Calculations on NiCr3(PO4)4 in Pm, #6 with r2SCAN+U yield a formation enthalpy of -2.29 eV per atom.

With r2SCAN+U, we obtain for K3Cu2HP4O14 in P-1, #2 an average on-site plus induced spin moment μs per Cu of 1 μ_B.

With r2SCAN, we obtain for Ta4GeB3 in P6_3/mmc, #194 a DOS(EF) of 0.31 per eV per atom.

Calculations on Zn11InGa in C2/m, #12 with r2SCAN yield a distance between nearest zinc atoms of 2.54 Å, a shortest Zn–Ga distance of 2.67 Å and a shortest Zn–In distance of 2.96 Å.

With r2SCAN, we obtain for ordered Mg0.8Zn0.2Pd in P4/mmm, #123 an interband ε2 at 3 eV of 7.2 and an interband ε2 at 5 eV of 4.6.

With r2SCAN+rVV10, we obtain for Rb2PaI6 in Fm-3m a magnitude of the Pa spin magnetic moment with spin-orbit coupling of 0.95 μ_B.

Calculations on Sc5Ge2Sb2 in Cmce, #64 with r2SCAN yield a logarithmic volume derivative of the magnetic moment of 7.77 and a bulk modulus (K) of 76.9 GPa.

With r2SCAN+U+rVV10, we obtain for K4CrCl6 in P4/mnc, #128 an average on-site plus induced spin moment μs per Cr of 4 μ_B.